Relaxed structures from a DFT study of interstitial H near the interface of Al2O3 on cation-terminated In0.5Ga0.5As(001)

They can include metastable forms and reference structures, such as a clean host or a free molecule. Learned potentials proposed many of the starting structures, and made any amorphous part.

A periodic cell (Al58As48Ga28H3In28O98, charge +1), relaxed in r2SCAN:
263
Lattice="11.849 0 0 0 11.7451 0 0.4268 0.5867 31.418" pbc="T T T"
In 6.546 5.643 0.02
In 0.529 0.096 0.1
Ga 9.101 3.128 0.092
O 7.91 10.587 0.157
Ga 2.693 3.322 0.263
In 11.449 6.583 0.281
In 6.154 0.039 0.486
Ga 2.946 9.134 0.862
Ga 9.001 9.261 0.874
As 4.409 4.744 1.517
As 7.667 1.803 1.658
As 10.265 4.694 1.663
As 1.717 1.669 1.845
As 1.566 7.447 1.83
As 7.549 7.46 1.758
As 10.58 10.769 1.893
As 4.438 10.607 2.02
In 0.053 3.2 3.124
In 5.936 3.253 3.075
Ga 9.038 0.351 3.221
Ga 3.114 6.063 3.194
Ga 8.892 6.054 3.248
In 6.011 8.941 3.298
In 0.1 9.091 3.32
Ga 3.022 0.326 3.408
As 1.697 4.613 4.631
As 7.651 10.523 4.62
As 4.476 1.782 4.719
As 10.316 1.82 4.717
As 7.526 4.61 4.695
As 4.339 7.57 4.736
As 10.306 7.551 4.673
As 1.694 10.525 4.799
In 6.042 0.217 6.126
In 0.095 6.095 6.11
Ga 8.96 9.049 6.125
In 11.886 0.281 6.161
Ga 3.039 3.192 6.153
Ga 8.92 3.202 6.181
In 5.971 6.106 6.17
Ga 3.028 9.053 6.229
As 1.665 1.73 7.62
As 7.588 1.699 7.639
As 4.372 4.647 7.643
As 10.319 4.659 7.611
As 1.644 7.567 7.638
As 7.577 7.602 7.608
As 4.419 10.532 7.631
As 10.299 10.518 7.609
Ga 3.024 0.249 9.067
Ga 8.945 0.223 9.09
In 5.978 3.172 9.089
In 11.892 3.172 9.091
Ga 3.002 6.1 9.09
Ga 8.949 6.127 9.053
In 5.976 9.042 9.104
In 11.874 9.037 9.077
As 7.592 4.662 10.533
As 1.627 10.522 10.513
As 4.37 1.714 10.552
As 10.308 1.685 10.567
As 1.614 4.668 10.565
As 4.378 7.54 10.556
As 10.293 7.557 10.563
As 7.574 10.507 10.566
Ga 2.959 9.014 11.932
In 6.004 0.278 12.009
Ga 2.986 3.19 11.976
Ga 8.943 3.188 11.993
In 5.999 6.096 12.04
Ga 8.908 9 12.007
In 11.895 11.949 12.04
In 11.862 6.098 12.074
As 4.345 10.476 13.326
As 1.62 1.756 13.457
As 7.586 1.776 13.485
As 4.377 4.607 13.464
As 1.602 7.619 13.506
As 10.247 10.461 13.47
As 10.285 4.595 13.558
As 7.591 7.542 13.556
Ga 3.022 11.955 14.736
In 5.957 9.133 14.848
Ga 3.018 6.114 14.852
Ga 8.948 12.008 14.888
In 5.921 3.143 14.999
In 11.737 8.965 15.003
In 11.876 3.128 15.056
Ga 8.872 5.977 15.053
As 1.52 10.656 16.188
As 4.451 1.407 16.331
As 4.391 7.612 16.297
As 7.404 10.736 16.298
As 1.773 4.636 16.375
As 10.314 1.551 16.506
As 7.469 4.545 16.596
As 10.245 7.416 16.598
Ga 2.765 9.025 17.427
Ga 8.636 9.055 17.501
Ga 3.086 2.908 17.608
In 6.1 6.443 17.87
In 0.42 0.449 18.001
Ga 8.757 2.79 17.952
In 0.275 6.072 17.982
O 1.544 7.755 18.179
In 6.007 12.085 18.3
O 7.242 8.115 18.39
O 1.569 2.168 18.519
H 3.032 6.498 18.658
O 7.803 1.398 18.892
O 4.335 3.212 18.982
H 9.506 3.586 19.065
O 2.685 9.903 19.101
O 8.686 10.101 19.128
O 3.704 6.244 19.304
O 0.629 4.732 19.648
O 5.649 10.225 19.644
O 4.201 0.651 19.652
Al 1.215 8.646 19.667
Al 7.145 9.274 19.737
O 11.439 9.355 19.78
Al 1.03 3.042 19.947
O 6.196 5.732 19.872
O 11.639 11.785 19.928
Al 5.46 4.126 19.981
Al 3.939 10.698 20.111
Al 10.154 10.666 20.077
O 11.958 7.158 20.515
Al 3.914 2.167 20.599
O 6.751 3.052 20.552
Al 8.097 1.64 20.682
O 11.465 2.51 20.817
Al 3.295 6.734 20.926
O 2.406 8.221 20.944
O 9.556 0.508 21.084
O 2.347 2.901 21.082
Al 0.536 5.629 21.166
O 7.22 8.23 21.2
O 4.539 3.787 21.417
Al 6.29 6.693 21.375
Al 11.009 8.443 21.367
O 9.61 9.637 21.446
Al 11.5 0.834 21.585
O 8.855 3.094 21.722
O 7.215 0.485 21.776
O 2.219 5.613 21.818
O 3.236 10.569 21.8
O 4.655 6.883 21.995
Al 10.535 3.356 22.053
Al 7.261 3.769 22.107
O 4.272 1.195 22.182
O 11.091 5.02 22.226
O 1.292 0.882 22.43
Al 3.066 4.076 22.421
O 7.037 5.492 22.437
Al 2.241 9.18 22.422
O 9.93 7.455 22.457
Al 8.512 8.617 22.492
O 0.422 9.124 22.487
Al 5.904 1.094 22.748
Al 9.07 11.54 22.761
Al 2.867 11.981 22.911
O 10.922 11.476 22.987
O 11.157 2.376 23.338
O 6.592 2.688 23.322
Al 10.332 6.111 23.508
O 1.678 3.77 23.638
O 2.95 8.089 23.636
O 8.53 10.063 23.637
O 4.203 4.77 23.702
Al 1.126 2.061 23.824
Al 3.901 6.565 23.836
Al 11.908 10.298 23.796
O 8.928 1.175 23.931
O 7.688 7.763 23.853
O 1.913 10.377 24.041
Al 7.247 6.102 24.143
O 8.999 5.234 24.254
O 6.222 0.474 24.417
O 2.864 1.263 24.396
O 11.824 6.411 24.44
Al 7.432 1.768 24.59
O 5.415 6.877 24.691
Al 1.237 5.138 24.751
Al 10.394 1.7 24.936
Al 2.484 9.001 25.083
Al 8.243 9.018 25.092
Al 5.093 4.543 25.221
O 6.842 4.768 25.234
O 11.1 9.613 25.202
O 12.171 1.425 25.265
O 2.686 5.98 25.257
O 6.424 9.585 25.404
O 9.56 7.619 25.543
Al 8.603 4.166 25.715
Al 11.477 7.815 25.708
O 10.307 3.383 25.803
Al 3.738 1.433 25.932
Al 5.476 8.196 25.9
Al 6.143 11.24 25.918
O 7.908 2.534 26.037
O 4.697 2.969 25.977
O 1.315 8.361 26.203
O 3.804 8.772 26.2
O 9.807 0.526 26.291
O 1.098 4.321 26.324
O 4.626 11.788 26.585
O 8.662 9.744 26.69
Al 10.361 10.536 26.702
Al 0.805 1.054 26.881
O 4.599 5.341 26.852
Al 2.688 5.124 27.024
O 11.21 6.593 27.047
Al 9.445 6.685 27.043
Al 11.484 3.678 27.117
O 6.651 7.475 27.057
O 12.158 11.18 27.083
O 2.454 1.495 27.17
O 8.763 5.086 27.244
O 7.008 12.089 27.236
Al 8.521 1.317 27.396
Al 2.668 8.11 27.587
Al 4.915 3.669 27.747
O 11.603 2.075 27.891
O 1.978 6.474 27.976
Al 7.694 8.86 28.032
Al 5.662 6.34 28.099
O 3.169 3.832 28.215
O 10.88 9.454 28.206
O 4.237 7.556 28.373
O 6.103 9.707 28.41
Al 5.47 12.124 28.398
O 4.97 2.107 28.497
O 8.785 2.712 28.521
O 6.306 4.637 28.47
Al 12.169 6.223 28.451
O 8.921 7.49 28.456
Al 0.433 10.396 28.628
Al 8.049 4.265 28.721
O 11.802 4.513 28.703
O 2.036 9.528 28.681
Al 3.138 1.977 28.804
O 9.3 12.095 28.857
O 3.768 11.921 29.19
Al 10.676 1.372 29.27
Al 5.249 8.565 29.417
Al 10.042 8.487 29.465
O 8.494 9.533 29.507
O 6.248 7.122 29.725
O 11.493 7.206 29.678
O 11.834 11.747 29.739
Al 3.084 10.476 29.776
Al 8.14 11.185 29.816
O 1.75 2.144 29.931
O 6.567 12.017 29.855
Al 0.669 3.55 30.049
O 8.357 4.776 30.438
O 10.926 2.676 30.574
O 4.233 9.367 30.58
H 4.134 3.237 30.696
O 1.521 4.667 31.09
O 10.474 8.795 31.194
O 2.177 10.749 31.253

A periodic cell (Al58As48Ga28H3In28O98, charge -1), relaxed in r2SCAN:
263
Lattice="11.849 0 0 0 11.7451 0 0.4268 0.5867 31.418" pbc="T T T"
In 6.569 5.618 0.011
In 0.525 0.101 0.11
Ga 9.117 3.134 0.083
O 7.912 10.597 0.156
Ga 2.708 3.343 0.284
In 11.44 6.6 0.292
In 6.159 0.057 0.485
Ga 2.946 9.149 0.871
Ga 8.999 9.27 0.887
As 4.398 4.791 1.516
As 7.662 1.835 1.645
As 10.262 4.706 1.664
As 1.709 1.687 1.844
As 1.553 7.473 1.834
As 7.533 7.486 1.753
As 10.573 10.791 1.891
As 4.437 10.628 2.018
In 0.052 3.222 3.135
In 5.924 3.291 3.059
Ga 9.024 0.378 3.213
Ga 3.091 6.078 3.197
Ga 8.88 6.085 3.241
In 6.012 8.966 3.309
In 0.091 9.119 3.324
Ga 3.017 0.349 3.408
As 1.688 4.636 4.639
As 7.644 10.56 4.616
As 4.471 1.812 4.705
As 10.305 1.841 4.709
As 7.516 4.637 4.684
As 4.325 7.593 4.727
As 10.296 7.577 4.663
As 1.688 10.552 4.797
In 6.031 0.248 6.121
In 11.929 6.119 6.105
Ga 8.948 9.078 6.116
In 11.879 0.311 6.165
Ga 3.034 3.215 6.151
Ga 8.914 3.231 6.176
In 5.961 6.135 6.169
Ga 3.022 9.076 6.231
As 7.573 1.733 7.624
As 1.659 1.765 7.611
As 4.369 4.667 7.635
As 10.312 4.691 7.598
As 1.626 7.594 7.626
As 7.568 7.639 7.592
As 10.29 10.542 7.599
As 4.413 10.561 7.616
Ga 8.939 6.16 9.038
Ga 3.015 0.275 9.055
Ga 8.933 0.26 9.079
In 5.981 3.207 9.104
In 11.884 3.207 9.083
Ga 2.988 6.124 9.079
In 5.962 9.069 9.097
In 11.865 9.067 9.085
As 4.365 1.733 10.539
As 10.29 1.731 10.541
As 7.602 4.706 10.522
As 4.362 7.565 10.53
As 7.559 10.542 10.547
As 1.625 10.56 10.498
As 1.607 4.695 10.558
As 10.278 7.586 10.557
Ga 2.936 9.027 11.919
In 11.874 0.243 12.004
In 5.994 0.302 12.018
Ga 2.985 3.209 11.975
Ga 8.939 3.23 11.994
In 5.983 6.124 12.013
Ga 8.89 9.042 12.005
In 11.855 6.128 12.079
As 4.325 10.488 13.31
As 1.595 1.776 13.431
As 4.389 4.626 13.44
As 10.238 10.517 13.436
As 7.575 1.817 13.474
As 1.594 7.647 13.508
As 7.547 7.584 13.524
As 10.281 4.63 13.564
Ga 2.999 11.973 14.722
Ga 3.003 6.101 14.838
Ga 8.934 0.293 14.873
In 5.929 9.166 14.865
In 5.897 3.156 15.003
Ga 8.875 6.072 15.038
In 11.685 8.991 14.976
In 11.911 3.183 15.068
As 1.515 10.636 16.173
As 4.435 1.408 16.318
As 4.368 7.605 16.289
As 7.376 10.798 16.294
As 1.803 4.656 16.414
As 10.332 1.579 16.477
As 7.485 4.563 16.56
As 10.205 7.509 16.585
Ga 2.694 8.954 17.435
Ga 8.579 9.094 17.447
Ga 3.082 2.899 17.59
In 6.104 6.434 17.837
Ga 8.803 2.83 17.943
In 0.425 0.448 17.972
In 11.955 5.941 18.014
O 1.491 7.679 18.183
In 6.011 0.365 18.311
O 7.207 8.124 18.368
O 1.587 2.14 18.548
H 2.988 6.356 18.686
O 7.881 1.425 18.89
O 4.338 3.17 18.99
H 9.573 3.677 19.011
O 2.646 9.857 19.102
O 8.662 10.086 19.134
O 3.696 6.181 19.321
O 4.162 0.614 19.665
Al 1.188 8.56 19.674
Al 7.123 9.255 19.73
O 5.613 10.166 19.697
O 0.746 4.693 19.751
O 11.419 9.3 19.805
O 6.203 5.714 19.859
O 11.635 11.736 19.899
Al 1.07 3.003 19.989
Al 5.46 4.109 19.967
Al 10.146 10.62 20.056
Al 3.912 10.654 20.096
O 6.754 3.029 20.547
Al 3.93 2.137 20.593
O 11.986 7.142 20.617
Al 8.131 1.626 20.67
O 11.488 2.463 20.835
Al 3.31 6.709 20.931
O 2.421 8.193 20.952
O 9.583 0.489 21.088
O 2.376 2.847 21.139
Al 0.583 5.606 21.22
O 7.24 8.202 21.197
O 4.557 3.775 21.418
Al 6.306 6.669 21.357
Al 11.013 8.433 21.402
O 9.609 9.641 21.472
Al 11.504 0.774 21.551
O 8.872 3.083 21.712
O 7.251 0.467 21.776
O 3.224 10.551 21.806
O 2.264 5.612 21.898
O 4.677 6.867 21.996
Al 10.553 3.329 22.052
Al 7.268 3.749 22.089
O 4.299 1.171 22.188
O 11.106 4.995 22.249
O 1.285 0.844 22.437
Al 3.094 4.043 22.437
O 7.055 5.473 22.432
Al 2.245 9.159 22.42
O 9.925 7.447 22.484
Al 8.506 8.604 22.497
O 0.429 9.121 22.516
Al 5.932 1.073 22.735
Al 9.081 11.512 22.749
Al 2.88 11.972 22.899
O 10.929 11.467 23.002
O 6.613 2.671 23.314
O 11.164 2.394 23.372
Al 10.344 6.088 23.506
O 2.962 8.076 23.642
O 8.525 10.049 23.649
O 1.692 3.746 23.653
O 4.223 4.746 23.711
Al 1.123 2.042 23.817
Al 3.903 6.54 23.808
Al 11.928 10.303 23.815
O 8.944 1.153 23.93
O 7.678 7.748 23.865
Al 7.264 6.079 24.135
O 1.925 10.366 24.071
O 9.01 5.224 24.261
O 6.24 0.459 24.412
O 2.873 1.257 24.387
O 11.83 6.396 24.451
Al 7.45 1.752 24.578
O 5.405 6.845 24.698
Al 1.245 5.117 24.751
Al 10.404 1.684 24.933
Al 2.492 8.984 25.087
Al 8.242 9.003 25.096
Al 5.101 4.561 25.235
O 6.854 4.761 25.242
O 11.107 9.605 25.214
O 12.18 1.393 25.264
O 2.695 5.956 25.261
O 6.419 9.571 25.407
O 9.563 7.615 25.551
Al 8.612 4.152 25.715
Al 11.482 7.804 25.709
O 10.311 3.365 25.817
Al 3.746 1.436 25.92
Al 5.475 8.175 25.891
Al 6.148 11.231 25.911
O 7.914 2.518 26.029
O 4.702 2.977 25.983
O 1.321 8.344 26.209
O 3.808 8.754 26.211
O 9.814 0.511 26.294
O 1.099 4.31 26.331
O 4.634 11.79 26.575
O 8.658 9.735 26.694
Al 10.364 10.523 26.704
Al 0.815 1.039 26.88
O 4.604 5.343 26.871
Al 2.689 5.116 27.025
Al 9.449 6.68 27.047
Al 11.488 3.665 27.123
O 11.212 6.588 27.055
O 6.647 7.47 27.059
O 12.167 11.167 27.092
O 2.463 1.49 27.163
O 8.771 5.08 27.239
O 7.014 12.076 27.234
Al 8.528 1.302 27.389
Al 2.67 8.098 27.595
Al 4.922 3.664 27.753
O 11.613 2.061 27.89
O 1.978 6.462 27.983
Al 7.686 8.853 28.034
Al 5.667 6.338 28.113
O 3.174 3.823 28.217
O 10.878 9.449 28.212
O 4.233 7.549 28.393
O 6.094 9.707 28.411
Al 5.476 12.114 28.393
O 4.977 2.1 28.498
O 8.794 2.698 28.505
O 6.318 4.63 28.474
Al 12.168 6.215 28.462
O 8.919 7.487 28.455
Al 0.433 10.386 28.638
Al 8.064 4.253 28.711
O 11.805 4.503 28.707
O 2.036 9.517 28.69
Al 3.144 1.969 28.8
O 9.306 12.087 28.858
O 3.772 11.91 29.176
Al 10.685 1.362 29.27
Al 5.25 8.563 29.425
Al 10.034 8.485 29.47
O 8.486 9.53 29.506
O 6.261 7.13 29.72
O 11.489 7.204 29.683
O 11.836 11.737 29.743
Al 3.086 10.473 29.778
Al 8.142 11.183 29.819
O 1.756 2.131 29.922
O 6.57 12.015 29.852
Al 0.683 3.541 30.051
O 8.413 4.775 30.4
O 10.942 2.664 30.572
O 4.235 9.368 30.587
H 4.131 3.233 30.711
O 1.532 4.665 31.081
O 10.468 8.806 31.193
O 2.182 10.762 31.251

A periodic cell (Al58As48Ga28H3In28O98, net moment 1 μB), relaxed in r2SCAN:
263
Lattice="11.849 0 0 0 11.7451 0 0.4268 0.5867 31.418" pbc="T T T"
In 0.465 0.124 0.047
In 6.549 5.626 0.019
Ga 9.118 3.142 0.101
O 7.894 10.612 0.122
Ga 2.669 3.314 0.228
In 11.459 6.613 0.264
In 6.152 0.081 0.446
Ga 8.994 9.291 0.832
Ga 2.925 9.189 0.861
As 4.402 4.748 1.507
As 7.67 1.823 1.657
As 10.282 4.725 1.655
As 7.558 7.479 1.732
As 1.698 1.673 1.817
As 1.572 7.478 1.826
As 10.565 10.793 1.878
As 4.448 10.648 2.001
In 0.077 3.233 3.108
In 5.947 3.284 3.068
Ga 9.043 0.38 3.218
Ga 3.137 6.096 3.177
Ga 8.911 6.091 3.231
In 6.027 8.977 3.265
In 0.104 9.13 3.303
Ga 3.031 0.364 3.385
As 1.721 4.648 4.617
As 7.661 10.552 4.611
As 4.488 1.814 4.706
As 10.337 1.856 4.701
As 7.551 4.645 4.679
As 4.364 7.61 4.718
As 10.321 7.589 4.662
As 1.712 10.559 4.779
In 6.066 0.261 6.116
In 11.918 0.328 6.146
Ga 3.069 3.233 6.144
In 0.13 6.143 6.092
Ga 8.985 9.09 6.118
Ga 8.954 3.247 6.171
In 6.01 6.156 6.151
Ga 3.055 9.096 6.216
As 7.619 1.747 7.622
As 1.7 1.772 7.609
As 4.415 4.693 7.617
As 10.363 4.707 7.592
As 1.676 7.613 7.624
As 7.612 7.646 7.601
As 4.446 10.579 7.619
As 10.332 10.566 7.59
Ga 9.006 6.18 9.048
Ga 3.063 0.298 9.073
Ga 8.99 0.281 9.08
In 6.022 3.229 9.084
In 11.943 3.23 9.087
Ga 3.058 6.152 9.072
In 6.016 9.098 9.098
In 11.91 9.092 9.072
As 10.356 1.747 10.548
As 4.412 1.777 10.544
As 1.689 4.718 10.542
As 7.653 4.713 10.51
As 4.42 7.595 10.538
As 1.665 10.572 10.509
As 7.618 10.572 10.543
As 10.344 7.613 10.561
Ga 2.998 9.054 11.943
In 6.066 0.349 12.007
In 11.951 0.277 12.044
Ga 3.052 3.259 12.005
Ga 9.009 3.254 12
In 6.084 6.174 12.015
Ga 8.953 9.073 12.012
In 11.968 6.165 12.059
As 4.383 10.553 13.285
As 4.491 4.681 13.444
As 1.655 1.841 13.471
As 7.639 1.845 13.477
As 10.367 4.695 13.509
As 7.622 7.643 13.536
As 1.657 7.683 13.531
As 10.305 10.534 13.452
Ga 3.066 12.008 14.737
Ga 8.982 0.31 14.899
Ga 3.176 6.216 14.864
In 5.963 9.217 14.864
Ga 9.06 6.17 15.039
In 11.831 3.17 15.083
In 6.037 3.26 15.054
In 11.741 9.011 15.054
As 1.99 4.493 16.216
As 1.564 10.716 16.181
As 4.591 1.402 16.279
As 7.437 10.798 16.309
As 4.469 7.711 16.361
As 10.368 1.539 16.538
As 7.766 4.606 16.479
As 10.368 7.492 16.67
Ga 2.804 9.104 17.471
Ga 8.695 9.077 17.5
Ga 3.128 2.717 17.627
H 4.948 5.064 17.845
In 6.318 6.356 17.757
Ga 8.875 2.827 17.999
In 0.461 0.417 18.079
O 1.503 7.887 18.158
In 1.618 5.842 18.292
In 6.072 0.357 18.367
O 7.298 8.139 18.357
O 1.599 2.127 18.59
O 7.836 1.503 18.93
O 4.219 3.213 19.024
H 9.633 3.687 19.038
O 2.685 9.998 19.112
O 8.683 10.14 19.143
O 4.302 0.662 19.623
Al 4.69 4.83 19.583
O 3.35 6.015 19.556
Al 1.151 8.645 19.709
Al 7.159 9.256 19.737
O 5.662 10.21 19.654
O 0.802 4.659 19.808
O 11.374 9.323 19.813
O 6.108 5.911 19.86
O 11.638 11.759 19.981
Al 1.179 2.958 20.104
Al 3.956 10.738 20.129
Al 10.14 10.667 20.123
Al 4.354 2.237 20.602
O 12.032 7.165 20.635
Al 8.021 1.507 20.759
O 11.477 2.529 20.809
O 6.271 2.204 20.9
O 2.403 8.341 20.967
O 9.581 0.535 21.12
O 2.6 2.915 21.149
Al 3.193 6.823 21.083
O 7.215 8.246 21.221
O 4.778 4.08 21.305
Al 0.518 5.601 21.262
Al 6.248 6.729 21.41
Al 10.986 8.437 21.411
O 8.572 3.133 21.488
O 9.583 9.66 21.504
Al 11.42 0.872 21.642
O 3.21 10.648 21.822
Al 10.305 3.332 21.919
Al 6.673 3.722 21.894
O 7.353 11.933 21.914
O 2.189 5.678 22.026
O 4.617 6.96 22.062
O 4.315 1.226 22.196
O 10.977 4.975 22.176
O 1.249 0.931 22.4
Al 3.124 4.097 22.433
O 6.966 5.446 22.397
O 9.896 7.446 22.478
Al 8.477 8.609 22.527
O 0.378 9.167 22.508
Al 2.2 9.277 22.474
Al 6 1.101 22.605
Al 8.989 11.491 22.802
Al 2.883 12.128 22.832
O 10.863 11.504 23.082
O 11.024 2.374 23.238
O 6.523 2.72 23.35
Al 10.31 6.063 23.472
O 1.628 3.777 23.613
O 4.204 4.756 23.704
O 2.892 8.115 23.659
O 8.532 9.997 23.721
Al 1.06 2.095 23.785
Al 3.828 6.57 23.84
Al 11.853 10.301 23.841
O 8.838 1.194 23.935
O 7.612 7.701 23.855
Al 7.329 5.992 24.062
O 1.834 10.372 24.101
O 9.004 5.195 24.249
O 6.182 0.48 24.377
O 2.811 1.321 24.363
O 11.784 6.387 24.424
Al 7.338 1.806 24.594
Al 1.208 5.124 24.733
O 5.289 6.806 24.788
Al 10.329 1.674 24.866
Al 2.424 9.009 25.117
Al 8.178 8.95 25.127
O 12.107 1.458 25.219
O 11.049 9.571 25.231
Al 5.08 4.673 25.253
O 6.845 4.797 25.268
O 2.659 5.945 25.268
O 6.36 9.551 25.419
O 9.492 7.582 25.566
Al 8.575 4.141 25.713
Al 11.425 7.789 25.704
O 10.259 3.351 25.779
Al 6.089 11.24 25.847
Al 3.714 1.481 25.879
Al 5.409 8.166 25.927
O 4.66 3.039 25.973
O 7.845 2.526 26.074
O 1.265 8.324 26.226
O 3.744 8.775 26.242
O 9.766 0.497 26.254
O 1.053 4.316 26.314
O 4.587 11.818 26.542
O 8.608 9.704 26.719
Al 10.301 10.512 26.696
Al 0.758 1.057 26.828
O 4.561 5.361 26.928
Al 2.645 5.108 27.026
O 11.166 6.571 27.044
O 2.412 1.5 27.121
Al 11.436 3.667 27.084
Al 9.402 6.653 27.06
O 6.598 7.476 27.103
O 12.115 11.183 27.06
O 6.96 12.053 27.205
Al 8.479 1.267 27.349
O 8.765 5.035 27.264
Al 2.617 8.101 27.609
Al 4.884 3.666 27.742
O 11.572 2.073 27.867
O 1.943 6.454 27.992
Al 5.626 6.329 28.141
Al 7.652 8.83 28.053
O 3.124 3.811 28.215
O 10.841 9.452 28.209
Al 12.129 6.206 28.442
O 4.187 7.564 28.417
Al 5.43 12.111 28.351
O 4.934 2.096 28.479
O 8.851 2.651 28.542
O 6.304 4.607 28.484
O 8.888 7.457 28.478
O 6.084 9.71 28.467
Al 12.222 10.426 28.619
Al 8.05 4.208 28.721
O 11.76 4.497 28.685
O 1.968 9.529 28.699
Al 3.098 1.956 28.754
O 9.248 12.033 28.799
O 3.726 11.904 29.145
Al 10.545 1.431 29.211
Al 5.209 8.565 29.445
Al 10.017 8.474 29.462
O 8.459 9.492 29.541
O 11.454 7.183 29.677
O 11.749 11.783 29.716
O 6.199 7.11 29.76
Al 3.035 10.478 29.765
Al 8.084 11.153 29.777
O 6.534 12.035 29.828
O 1.741 2.138 29.921
Al 0.65 3.539 30.013
O 8.35 4.744 30.436
O 10.906 2.681 30.57
O 4.188 9.385 30.592
H 4.15 3.268 30.686
O 1.497 4.657 31.064
O 10.491 8.821 31.181
O 2.148 10.791 31.252
